Computed values

aqueous conversion of [Cu(C6H5O7)(H2O)3]⁻ (octahedral, doublet, ligand bound by 1 alcohol OH and 2 carboxyl O, protonated at coordinated alcohol O) to [Cu(C6H5O7)(H2O)4]⁻ (octahedral, doublet, ligand bound by 1 alcohol OH and 1 carboxyl O, protonated at coordinated alcohol O), balanced by liquid water; ligand, in any protonation state: citrate
functional: r2SCAN-D4/SMD//B3LYP-D4 with no outer waters
remark: not checked against measurements
standard free energy change ΔG° at 25 °C: 17.1 kJ/mol

conversion of singlet octahedral [CdF(H2O)5]⁺ to singlet trigonal bipyramidal [CdF(H2O)4]⁺ in aqueous solution, balancing H2O in the liquid state
functional: LC-ωPBE-D3(BJ)/SMD//B3LYP-D4 with no outer waters
remark: not checked against measurements
standard free energy change ΔG° at 25 °C: 1.0 kJ/mol

aqueous conversion of [Cd(HO2)(H2O)5]⁺ (octahedral, singlet, ligand bound by 1 O, protonated at O) to [Cd(H2O2)(OH)(H2O)4]⁺ (octahedral, singlet, ligand bound by 1 OH, protonated at O and coordinated O), balanced by liquid water; ligand, in any protonation state: peroxide
functional: ωB97M-V/SMD//B3LYP-D4 with no outer waters
remark: not checked against measurements; a structure keeps a stray imaginary mode
standard free energy change ΔG° at 25 °C: -0.9 kJ/mol

aqueous conversion of [WO2(C2H5O2)(OH)(H2O)] (distorted octahedral, singlet, ligand bound by 1 alcohol O and 1 alcohol OH, protonated at coordinated alcohol O) to [WO(C2H4O2)(OH)2(H2O)] (octahedral, singlet, ligand bound by 2 alcohol O), balanced by liquid water; ligand, in any protonation state: ethylene glycol
functional: PBE0-D3(BJ)/SMD//B3LYP-D4 with no outer waters
remark: not checked against measurements
standard free energy change ΔG° at 25 °C: 2.8 kJ/mol

aqueous conversion of [Hf(C3H2O4)2(H2O)3] (distorted pentagonal bipyramidal, singlet, ligand bound by 4 carboxyl O) to [Hf(C3H2O4)(C3H3O4)(OH)(H2O)2] (pentagonal bipyramidal, singlet, ligand bound by 4 carboxyl O, protonated at carboxyl O), balanced by liquid water; ligand, in any protonation state: malonate
functional: r2SCAN-D4/SMD//B3LYP-D4 with no outer waters
remark: not checked against measurements
standard free energy change ΔG° at 25 °C: 3.0 kJ/mol

aqueous conversion of [MoOCl(OH)3(H2O)]⁻ (distorted octahedral, doublet) to [MoOCl(OH)3]⁻ (trigonal bipyramidal, doublet), balancing H2O in the liquid state
functional: PBE0-D3(BJ)/SMD//B3LYP-D4 with no outer waters
remark: not checked against measurements
standard free energy change ΔG° at 25 °C: -17.2 kJ/mol

aqueous conversion of [In(C7H5O2)(H2O)5]²⁺ (octahedral, singlet, ligand bound by 1 carboxyl O) to [In(C7H5O2)(H2O)6]²⁺ (pentagonal bipyramidal, singlet, ligand bound by 1 carboxyl O), balanced by liquid water; ligand, in any protonation state: benzoate
functional: r2SCAN-D4/SMD//B3LYP-D4 with no outer waters
remark: not checked against measurements
standard free energy change ΔG° at 25 °C: 18.9 kJ/mol

aqueous conversion of [Hf(CH4N2O)(OH)4(H2O)] (octahedral, singlet, ligand bound by 1 carbonyl O) to [Hf(CH4N2O)(OH)4(H2O)2] (pentagonal bipyramidal, singlet, ligand bound by 1 carbonyl O), balanced by liquid water; ligand, in any protonation state: urea
functional: r2SCAN-D4/SMD//B3LYP-D4 with no outer waters
remark: not checked against measurements
standard free energy change ΔG° at 25 °C: 33.1 kJ/mol

aqueous conversion of [Zr(C3H2O4)(OH)3(H2O)]⁻ (distorted octahedral, singlet, ligand bound by 2 carboxyl O) to [Zr(C3H2O4)(OH)3(H2O)2]⁻ (octahedral, singlet, ligand bound by 1 carboxyl O), balanced by liquid water; ligand, in any protonation state: malonate
functional: ωB97M-V/SMD//B3LYP-D4 with no outer waters
remark: not checked against measurements
standard free energy change ΔG° at 25 °C: 23.0 kJ/mol

aqueous conversion of [MoO2(H3SiO4)2(OH)]⁻ (trigonal bipyramidal, singlet, ligand bound by 2 O, protonated at O ×6) to [MoO2(H2SiO4)(H3SiO4)]⁻ (trigonal bipyramidal, singlet, ligand bound by 3 O, protonated at O ×5), balanced by liquid water; ligand, in any protonation state: silicate
functional: LC-ωPBE-D3(BJ)/SMD//B3LYP-D4 with no outer waters
remark: not checked against measurements
standard free energy change ΔG° at 25 °C: -6.0 kJ/mol

the aqueous conversion of [VO2(C3H4O4)(H2O)3]⁺ (distorted octahedral, singlet, ligand bound by 1 carboxyl O, protonated at carboxyl O ×2) to [VO(C3H4O4)(OH)2(H2O)]⁺ (octahedral, singlet, ligand bound by 2 carboxyl O, protonated at carboxyl O ×2), balanced by liquid water; ligand, in any protonation state: malonate
functional: ωB97M-V/SMD//B3LYP-D4 with no outer waters
remark: not checked against measurements
standard free energy change ΔG° at 25 °C: -0.5 kJ/mol

aqueous conversion of [Ti(H2O)6]³⁺ (octahedral, doublet) to [Ti(H2O)7]³⁺ (capped trigonal prismatic, doublet), balancing H2O in the liquid state
functional: r2SCAN-D4/SMD//B3LYP-D4 with no outer waters
remark: not checked against measurements
standard free energy change ΔG° at 25 °C: 16.5 kJ/mol

aqueous conversion of [Sc(H2PO4)(H2O)5]²⁺ (octahedral, singlet, ligand bound by 1 phosphoryl O, protonated at phosphoryl O ×2) to [Sc(H2PO4)(H2O)7]²⁺ (dodecahedral, singlet, ligand bound by 1 phosphoryl O, protonated at phosphoryl O ×2), balanced by liquid water; ligand, in any protonation state: phosphate
functional: PBE0-D3(BJ)/SMD//B3LYP-D4 with no outer waters
remark: not checked against measurements
standard free energy change ΔG° at 25 °C: 31.7 kJ/mol

aqueous conversion of [TiO(C4H6O6)(H2O)4]²⁺ (distorted octahedral, singlet, ligand bound by 1 carboxyl O, protonated at alcohol O ×2 and carboxyl O ×2) to [Ti(C4H5O6)(OH)(H2O)3]²⁺ (octahedral, singlet, ligand bound by 1 alcohol O and 1 carboxyl O, protonated at alcohol O and carboxyl O ×2), balanced by liquid water; ligand, in any protonation state: L-tartrate
functional: ωB97M-V/SMD//B3LYP-D4 with no outer waters
remark: not checked against measurements
standard free energy change ΔG° at 25 °C: -10.4 kJ/mol

the aqueous conversion of [CoCl3(H2O)3] (octahedral, singlet) to [CoCl3(H2O)2] (trigonal bipyramidal, quintet), balanced by liquid water
functional: r2SCAN-D4/SMD//B3LYP-D4 with no outer waters
remark: not checked against measurements
standard free energy change ΔG° at 25 °C: -3.7 kJ/mol

the aqueous conversion of [Ba(H2O)9]²⁺ (capped square antiprismatic, singlet) to [Ba(H2O)8]²⁺ (dodecahedral, singlet), balanced by liquid water
functional: ωB97M-V/SMD//B3LYP-D4 with 12 explicit outer waters and a learned potential's vibrations
remark: not checked against measurements; unsure by about 10 kJ/mol
standard free energy change ΔG° at 25 °C: 4.0 kJ/mol

aqueous conversion of [ZnCl2(H2O)2] (tetrahedral, singlet) to [ZnCl2(H2O)4] (octahedral, singlet), balancing H2O in the liquid state
functional: ωB97M-V/SMD//B3LYP-D4 with 12 explicit outer waters and a learned potential's vibrations
remark: not checked against measurements; unsure by about 10 kJ/mol
standard free energy change ΔG° at 25 °C: 9.0 kJ/mol

aqueous conversion of [Cu(C7H5O2)(H2O)2] (T-shaped, singlet, ligand bound by 1 carboxyl O) to [Cu(C7H5O2)(H2O)] (linear, singlet, ligand bound by 1 carboxyl O), balanced by liquid water; ligand, in any protonation state: benzoate
functional: LC-ωPBE-D3(BJ)/SMD//B3LYP-D4 with no outer waters
remark: not checked against measurements
standard free energy change ΔG° at 25 °C: -7.3 kJ/mol

aqueous conversion of [MoO2(C2H3O2)(C2H4O2)(OH)(H2O)] (distorted octahedral, singlet, ligand bound by 2 carboxyl O, protonated at carboxyl O) to [MoO2(C2H3O2)2] (octahedral, singlet, ligand bound by 4 carboxyl O), balanced by liquid water; ligand, in any protonation state: acetate
functional: r2SCAN-D4/SMD//B3LYP-D4 with no outer waters
remark: not checked against measurements
standard free energy change ΔG° at 25 °C: 5.5 kJ/mol

the aqueous conversion of [In(C5H7NO4)(H2O)3]⁺ (distorted octahedral, singlet, ligand bound by 1 amine N and 2 carboxyl O) to [In(C5H8NO4)(OH)(H2O)3]⁺ (trigonal bipyramidal, singlet, ligand bound by 1 carboxyl O, protonated at amine N), balanced by liquid water; ligand, in any protonation state: L-glutamate
functional: LC-ωPBE-D3(BJ)/SMD//B3LYP-D4 with no outer waters
remark: not checked against measurements
standard free energy change ΔG° at 25 °C: 28.0 kJ/mol

the aqueous conversion of [MoO2(O2)(H2O)2] (roughly trigonal prismatic, singlet, ligand bound by 2 O) to [MoO(O2)(OH)2(H2O)2] (pentagonal bipyramidal, singlet, ligand bound by 2 O), balanced by liquid water; ligand, in any protonation state: peroxide
functional: ωB97M-V/SMD//B3LYP-D4 with no outer waters
remark: not checked against measurements
standard free energy change ΔG° at 25 °C: 10.6 kJ/mol

aqueous conversion of [Ni(C2H6O7P2)(H2O)4] (octahedral, triplet, ligand bound by 2 phosphoryl O, protonated at alcohol O and phosphoryl O ×2) to [Ni(C2H6O7P2)(H2O)5] (octahedral, triplet, ligand bound by 1 phosphoryl O, protonated at alcohol O and phosphoryl O ×2), balanced by liquid water; ligand, in any protonation state: 1-hydroxyethane-1,1-diphosphonate
functional: r2SCAN-D4/SMD//B3LYP-D4 with no outer waters
remark: not checked against measurements
standard free energy change ΔG° at 25 °C: 20.1 kJ/mol

the aqueous conversion of [Mg(C5H7O2)(H2O)4]⁺ (octahedral, singlet, ligand bound by 2 carbonyl O) to [Mg(C5H7O2)(H2O)3]⁺ (trigonal bipyramidal, singlet, ligand bound by 2 carbonyl O), balanced by liquid water; ligand, in any protonation state: acetylacetonate
functional: ωB97M-V/SMD//B3LYP-D4 with no outer waters
remark: not checked against measurements
standard free energy change ΔG° at 25 °C: 11.7 kJ/mol

aqueous conversion of [Cu(C3H6NO3)(H2O)2] (distorted seesaw, singlet, ligand bound by 1 alcohol OH and 1 amine N, protonated at coordinated alcohol O) to [Cu(C3H6NO3)(H2O)] (T-shaped, singlet, ligand bound by 1 amine N and 1 carboxyl O, protonated at alcohol O), balanced by liquid water; ligand, in any protonation state: L-serinate
functional: ωB97M-V/SMD//B3LYP-D4 with no outer waters
remark: not checked against measurements; a structure keeps a stray imaginary mode
standard free energy change ΔG° at 25 °C: -10.1 kJ/mol

the aqueous conversion of [Fe(NO3)2(H2O)4]⁺ (octahedral, sextet, ligand bound by 2 O) to [Fe(NO3)2(H2O)3]⁺ (pentagonal bipyramidal, sextet, ligand bound by 4 O), balanced by liquid water; ligand, in any protonation state: nitrate
functional: PBE0-D3(BJ)/SMD//B3LYP-D4 with no outer waters
remark: not checked against measurements
standard free energy change ΔG° at 25 °C: -17.2 kJ/mol

aqueous conversion of [MoO2(PO4)(OH)(H2O)]²⁻ (distorted octahedral, singlet, ligand bound by 2 phosphoryl O) to [MoO3(HPO4)]²⁻ (tetrahedral, singlet, ligand bound by 1 phosphoryl O, protonated at phosphoryl O), balanced by liquid water; ligand, in any protonation state: phosphate
functional: PBE0-D3(BJ)/SMD//B3LYP-D4 with no outer waters
remark: not checked against measurements
standard free energy change ΔG° at 25 °C: -21.0 kJ/mol

aqueous conversion of [TiF(OH)(H2O)4]²⁺ (octahedral, singlet) to [TiF(OH)(H2O)5]²⁺ (pentagonal bipyramidal, singlet), balancing H2O in the liquid state
functional: PBE0-D3(BJ)/SMD//B3LYP-D4 with no outer waters
remark: not checked against measurements
standard free energy change ΔG° at 25 °C: 35.1 kJ/mol

aqueous conversion of [In(C2HO4)(H2O)6]²⁺ (pentagonal bipyramidal, singlet, ligand bound by 1 carboxyl O, protonated at carboxyl O) to [In(C2HO4)(H2O)4]²⁺ (octahedral, singlet, ligand bound by 2 carboxyl O, protonated at carboxyl O), balanced by liquid water; ligand, in any protonation state: oxalate
functional: LC-ωPBE-D3(BJ)/SMD//B3LYP-D4 with no outer waters
remark: not checked against measurements
standard free energy change ΔG° at 25 °C: -29.0 kJ/mol

the aqueous conversion of [Ni(C10H12N2O8)(H2O)]²⁻ (octahedral, triplet, ligand bound by 2 amine N and 3 carboxyl O) to [Ni(C10H12N2O8)]²⁻ (octahedral, triplet, ligand bound by 2 amine N and 4 carboxyl O), balanced by liquid water; ligand, in any protonation state: ethylenediaminetetraacetate
functional: ωB97M-V/SMD//B3LYP-D4 with no outer waters
remark: not checked against measurements; a species may have a lower form
standard free energy change ΔG° at 25 °C: -16.5 kJ/mol

aqueous conversion of [Bi(NH3)(OH)(H2O)5]²⁺ (distorted pentagonal bipyramidal, singlet) to [Bi(NH3)(OH)(H2O)4]²⁺ (pentagonal pyramidal, singlet), balancing H2O in the liquid state
functional: ωB97M-V/SMD//B3LYP-D4 with no outer waters
remark: not checked against measurements
standard free energy change ΔG° at 25 °C: -6.6 kJ/mol

aqueous conversion of [WF5(OH)] (octahedral, singlet) to [WF5(OH)(H2O)] (pentagonal bipyramidal, singlet), balancing H2O in the liquid state
functional: ωB97M-V/SMD//B3LYP-D4 with no outer waters
remark: not checked against measurements
standard free energy change ΔG° at 25 °C: 21.7 kJ/mol

aqueous conversion of [Ca(C2O4)(H2O)6] (dodecahedral, singlet, ligand bound by 2 carboxyl O) to [Ca(C2O4)(H2O)5] (pentagonal bipyramidal, singlet, ligand bound by 2 carboxyl O), balanced by liquid water; ligand, in any protonation state: oxalate
functional: LC-ωPBE-D3(BJ)/SMD//B3LYP-D4 with no outer waters
remark: not checked against measurements
standard free energy change ΔG° at 25 °C: -13.7 kJ/mol